First-principles data

When adsorbed CH3O on Ru(0001) bearing 1.3 preadsorbed 1,1,1,5,5,5-hexafluoroacetylacetonate (hfac) groups per nm² (1.59 nm² cell, hfac: hexafluoroacetylacetonate) is calculated with rev-vdW-DF2, the shortest O–Ru bond length between adsorbate and surface is 2.15 Å, the C-H bond length of the adsorbed species is 1.10 Å and the C-O bond length of the adsorbed species is 1.44 Å.